hexagonal YNb6Sn6 in #191, r2SCAN structure / HSE06 / vF (Fermi-surface average) 5.75 ×10⁵ m/s
H-terminated Si(110) (apart from the reaction site), band of the Si-H stretch of SiH3 bonded to Ge (one mode per cell) at the reacting site before the step SiH3* → SiH* + H2(g) (at two bonded surface atoms (Ge-SiH3 and Ge-H)), 1.3 nm² cell / r²SCAN+rVV10 (remark: not checked against measurements; this method's intensities are noisy on Si and Ge, and weak ones by twofold or more) / per-cell infrared absorption intensity for light polarized normal to the surface 0.1 km/mol
amorphous 5:1:6 indium-gallium-zinc oxide, In atom (bonded to 5 O; 2.55 Å from the defect) at interstitial H (charge -1; as a hydroxyl; nearest metals Zn at 2.4 Å, Zn at 2.5 Å, In at 2.6 Å, In at 2.6 Å and In at 3.1 Å) / LAK on r²SCAN geometries (remark: such values missed their lab check, which had only other elements; a learned potential made the glass; it may ionize in a larger cell; metals trap two of the electrons, and in HSE06 such forms are almost never as stable as charge +1; includes a lasting rearrangement of the glass) / ¹¹⁵In quadrupolar coupling constant C_Q -104 MHz
amorphous 2:1:2 indium-gallium-zinc oxide, Zn atom (neighbours O at 1.93, 1.98 and 1.98 Å; nearest metal Ga at 2.85 Å; 1.85 Å from the defect) with the most spin in its sphere at an O vacancy (charge +1; the missing O was bonded to 1 In, 1 Ga and 1 Zn; nearest metals Zn at 1.8 Å, In at 1.9 Å, Ga at 2.4 Å, Zn at 3.0 Å and In at 3.3 Å) / HSE06 on r²SCAN geometries (remark: a learned potential made the glass; this form is never the stable one in HSE06) / s contribution to the local spin moment in the PAW sphere 0.063 electrons / l = 1 projected spin population in the atom's PAW augmentation sphere 0.054 electrons / d-orbital spin population in the atom's PAW sphere 0.001 electrons
amorphous HfO2 film on amorphous In3GaZn2O8, Hf atom (bonded to 5 O at 1.95 to 2.15 Å and 1 F at 2.17 Å; bonded to the added F; 1.5 Å into the amorphous HfO2 from the interface) at an O vacancy with added F (charge +1; 0.6 Å into the amorphous In3GaZn2O8 from the interface) in a stack / r²SCAN ΔSCF on HSE06 geometries (remark: atoms' shifts narrowly missed their lab check; one small model of the interface; includes a wider rearrangement of the stack; the frozen core made Hf's shifts 21% too large in test molecules) / EB − ⟨EB⟩ for Hf 4f (average taken inside the amorphous HfO2 without the defect) 0.11 eV
SiO2 (amorphous, OH-terminated, rearranged) with Cl substituted for OH at an areal density of 4.1 nm⁻², 1.45 nm² cell / HSE06//r²SCAN+rVV10 (remark: a rebuilt layer, which a real surface needn't reach; one patch of a glass that a learned potential made) / VBM of the upper half of the slab vs. vacuum -9.25 eV / vacuum-referenced CBM projected on the upper half of the slab -1.60 eV
clean (0001)-oriented α-Al2O3 surface, surface Al atom (bonded to 3 O, and to N of the adsorbate; 0.4 Å above the adsorbate-free surface's top heavy atom) beside intact adsorbed SiMe3(NHSiMe3), coverage 0.73 per nm² / HSE06 ΔSCF on r²SCAN+rVV10 geometries (remark: its lab check passed, but had no case like this) / binding energy offset of the aluminum 2p3/2 photoemission peak from the substrate's own peak -0.25 eV
Cl segregated to the Σ11 (113)[1-10] symmetric tilt GB in face-centred cubic Ir, substituting for Ir, 8.16 solute atoms per nm² / r²SCAN + Landauer transport (remark: this method missed its lab check on pure metals' clean boundaries; the solute changed the boundary's structure; the solute may have parted the grains; may not be converged) / added area-specific resistance vs. the undoped boundary 0.931 fΩ m² / AR 1.22 fΩ m² / average reflection probability R 71.2 % / area-normalized Landauer conductance 0.5863 ×10¹⁵ S/m²
glassy InGaZnO4, O atom (bonded to 3 Ga; 3.94 Å from the defect) at an O vacancy (charge 0; the missing O was bonded to 2 Ga and 1 Zn; nearest metals Ga at 1.1 Å, Zn at 2.1 Å, Ga at 2.8 Å, Ga at 3.0 Å and Ga at 3.2 Å) / r²SCAN (remark: not checked against measurements; a learned potential made the glass; with the core hole its sign may differ) / initial-state ΔBE(O 1s) vs. the O mean in the defect-free film 0.50 eV / initial-state O 1s core-level binding energy shift relative to the same atom in the defect-free structure -0.02 eV
one Mn atom on a free-standing 1H-MoSe2 sheet missing one complete MoSe_6 trigonal prism, where it lands / r²SCAN+rVV10 (remark: this method missed its lab check) / perpendicular distance from the mid-plane of the sheet 0.16 Å
SiN* → N* + Si* on Al/Ni-terminated NiAl(110) / r²SCAN+rVV10//rev-vdW-DF2 (remark: the same calculation in rev-vdW-DF2 missed its lab check) / forward activation barrier from the adsorbed reactant 1.05 eV
oxygen vacancy (V_O) close to the interface between amorphous HfO2 and amorphous InGaZnO4, 0.5 Å into the amorphous InGaZnO4 from interface 2, total charge 0, reaction: the O vacancy + H2 → 2 H on its cations / HSE06 + transition-state theory with a kT/h prefactor (remark: one path at one site in one model; the H2 is bound to the site; not checked against measurements) / log10 k_−1 (k_−1 in s⁻¹, reverse step, ZPE-corrected) at 125 °C 4.0 / log10 k_−1 (k_−1 in s⁻¹, reverse step, ZPE-corrected) at 400 °C 7.9
SiMe4 adsorbed on bare monoclinic HfO2(-111), coverage 0.76 per nm², intact / r²SCAN+rVV10 (remark: not checked against measurements) / adsorption energy (negative if bound) -0.70 eV
bare (101) surface of anatase TiO2, ordered monolayer of the thiol C12H23F3S (R-SH → RS* + H*, R = 12,12,12-trifluorododecyl, H* on a surface anion), 2.58 molecules per nm², 1 per cell / r²SCAN+rVV10 on rev-vdW-DF2 geometries (remark: not checked against measurements; protons moved, so the layer isn't quite the equation's product) / reaction energy per molecule relative to the uncoated surface and gas-phase molecules (negative = favorable) -1.93 eV
amorphous 10:1:1 indium-gallium-zinc oxide, In atom (bonded to 5 O at 2.08 to 2.17 Å), defect-free, quenched sample 4 / r²SCAN (remark: such values missed their lab check, which had only other elements; a learned potential made the glass) / ¹¹⁵In quadrupolar coupling constant C_Q 189 MHz / ηQ 0.79
β-phase Si3N4 (0001) surface with areal densities of 6.0 NH2/nm² and 6.0 NH/nm², band of the Si-N stretch of NH2 bonded to Hf and Si (mixed with the motion of the slab's own bonds; 4 modes per cell) at the reacting site before the step N-HfCl3* + NH3 → N-HfCl2(NH2)* + HCl (earlier: HfCl4 binds at N-H and loses Cl as HCl), 1.5 nm² cell / rev-vdW-DF2 / average interatomic distance in the bonds that stretch 1.769 Å